compound	symmetry	case	theory	remark	result
ZnO (P63mc) at a doping level of 1.2×10²¹ cm⁻³ (2.78% substitution of Zn by Mn)	-	regularly spaced neutral dopants, constrained to the pristine r2SCAN cell, no SO coupling	TASK on r2SCAN geometries	not checked against measurements	shift of the conduction band edge on doping (aligned at the host's cores) 0.032 eV; spectral weight kept by the conduction band edge 99 %; share of the conduction band edge on Mn 1.0 %; spin splitting of the conduction band edge (minority minus majority) 0.069 eV
hydroxylated m-ZrO$_{2}$(001) (7.5 μ-OH per nm²)	-	band of the bend of OH bonded to two Zr (the 2nd highest in wavenumber of 3 such; 4 modes per cell) at the reacting site before the step O-H* + HfCl4 → O-HfCl3* + HCl, 1.1 nm² per periodic cell	r2SCAN+rVV10	such values missed their lab check in r2SCAN+rVV10	harmonic wavenumber of the band's lowest mode 691 cm-1; harmonic wavenumber of the band's highest mode 703 cm-1
4H-SiC	-	As-Si pair (As$_{Si}$–Si$_{C}$), 4H polytype, charge -1, on the C site with 4 Si at 1.88 to 1.90 Å and the Si site with 4 C at 1.88 to 1.89 Å, atom: C with 3 Si at 1.83 to 1.87 Å and 1 As at 2.06 Å, 2.1 Å from the defect	PBEsol ΔSCF on r2SCAN geometries	such values missed their lab check	core-level C 1s binding-energy shift (relative to the same site in the perfect crystal) -0.99 eV; core-level C 1s binding-energy shift (relative to the mean over C's sites in the perfect crystal) -0.97 eV
Ni(EtCp)2 adsorbed on Al-terminated NiAl(100)	-	-	detailed balance with unit sticking on r2SCAN+rVV10//rev-vdW-DF2	the same calculation in rev-vdW-DF2 missed its lab check on binding energies	log10 of the desorption rate constant in s⁻¹ (200 °C) -2.5; log10 of the desorption rate constant in s⁻¹ (300 °C) 1.5; log10 of the desorption rate constant in s⁻¹ (400 °C) 4.2
HCl + Al(OH)2(AsH2)(H2O) → AsH3 + AlCl(OH)2(H2O) (in water)	-	un-ionized molecules at 1 M in pure water, without explicit solvation	DLPNO-CCSD(T)/CBS//B3LYP-D4 plus ωB97M-V/SMD solvation	checked against only a few measurements	Gibbs energy of reaction at 25 °C -122.3 kJ/mol
Ni$_{2}$Al$_{3}$	P$\bar{3}$m1	Ru-vacancy pair (Ru$_{i}$–V$_{Al}$), vacancy on the 2d Al site, in a hole beside the vacant site	RPBE + defect scattering theory	not checked against measurements	residual resistivity in the dilute limit (averaged over directions) 26.2 μΩ cm per at.%
InCl$_{2}$(H$_{2}$O)–SbH$_{2}$ + H$_{3}$O⁺(aq) (In–Sb acid hydrolysis, InSb cluster model)	-	with 3 extra water molecules treated explicitly, 1 mol L⁻¹ etchant, via hydrolysis	LC-ωPBE-D3(BJ)/SMD//B3LYP-D4	this method missed its lab check; the metal has fewer neighbors than in many solids, so may react far more easily than its film; the metal may hold too few waters; ωB97M-V's barriers on metals are below measured ones	log10 of the Eyring rate per bond in s⁻¹ (25 °C, 1 mol/L of etchant) -2.5
RuCl2(CO)3 on Al-terminated RuAl(100) with 14.9 preadsorbed Al atoms per nm²	-	A = 1.07 nm²	r2SCAN+rVV10//rev-vdW-DF2	the same calculation in rev-vdW-DF2 missed its lab check on clean surfaces; it may split as it lands; an adsorbed state may be short-lived; the layer is metastable	change in adsorption energy from the clean surface (positive if weaker) -0.46 eV